First-principles data

Within DFT (r2SCAN), BaHfBi2 [No. 166] is found to have an electronic density of states near the Fermi level (within about 0.2 eV) of 0.182 states/eV per atom and a mean carrier speed at the Fermi energy of 5.534 10⁵ m/s.

NbAu4 [No. 87] was studied in HISS, where its electronic density of states near the Fermi level (within about 0.2 eV) equals 0.534 states/eV per atom.

Fe5Ga [No. 65] (biaxial ε_∥ = +1.6%, (001) plane) was studied in MS-PBEl, where its electronic density of states near the Fermi level (within about 0.2 eV) equals 0.568 states/eV per atom, its spin polarisation near the Fermi level equals -17.31 % and its maximum site-projected spin moment equals 2.596 μB.

Within hybrid DFT (HSE06), TiCuAl2 [I-4m2] is found to have an electronic density of states near the Fermi level (within about 0.2 eV) of 0.605 states/eV per atom, a mean carrier speed at the Fermi energy of 4.836 10⁵ m/s, a G_Hill of 57.10 GPa, a VRH Young's modulus of 146.9 GPa, a ν_H of 0.286 and a longitudinal wave speed c_L in a polycrystal of 6.430 km s⁻¹.

HfZr2Se3Te3 [No. 156] (pressurized to 1.5 GPa) was studied in HSE06+D3(BJ), where its electronic density of states near the Fermi level (within about 0.2 eV) equals 0.172 states/eV per atom.

Mo4Ru [I4/m] was studied in DFT-PBEsol, where its electronic density of states near the Fermi level (within about 0.2 eV) equals 0.956 states/eV per atom, its ħω_p (directional average) equals 6.205 eV, its intraband plasma energy for polarisation parallel to the basal plane equals 5.888 eV, its c-axis unscreened plasma energy equals 6.795 eV, its bulk resistivity × MFP, directional mean equals 6.665 10⁻¹⁶ Ω m² and its resistivity–mean free path product in the basal plane equals 7.392 10⁻¹⁶ Ω m².

ordered LaZnGe0.5Sn0.5 [No. 187] was studied in hybrid DFT (HSE06), where its electronic density of states near the Fermi level (within about 0.2 eV) equals 0.522 states/eV per atom.

Within DFT-PBEsol, ScNb2Al4 [No. 139] is found to have an electronic density of states near the Fermi level (within about 0.2 eV) of 0.476 states/eV per atom, a G_Hill of 80.03 GPa, a VRH Young's modulus of 197.1 GPa, an elastic constant C11 of 205.4 GPa, an elastic constant C12 of 97.67 GPa and an elastic constant C13 of 72.90 GPa.

Within DFT (r2SCAN), Au2AgIn [No. 139] is found to have an electronic density of states near the Fermi level (within about 0.2 eV) of 0.276 states/eV per atom and a mean carrier speed at the Fermi energy of 13.77 10⁵ m/s.

AgGa [R-3m] was studied in PBEsol+SOC, where its electronic density of states near the Fermi level (within about 0.2 eV) equals 0.342 states/eV per atom and its mean carrier speed at the Fermi energy equals 10.77 10⁵ m/s.

Hf3Ru2Cu [No. 123] was studied in DFT (LDA), where its electronic density of states near the Fermi level (within about 0.2 eV) equals 0.529 states/eV per atom.

Zr3C2N [No. 164] was studied in DFT (r2SCAN), where its electronic density of states near the Fermi level (within about 0.2 eV) equals 0.167 states/eV per atom, its G_Hill equals 181.8 GPa, its VRH Young's modulus equals 435.5 GPa, its elastic constant C11 equals 484.1 GPa, its elastic constant C12 equals 120.1 GPa and its elastic constant C13 equals 119.9 GPa.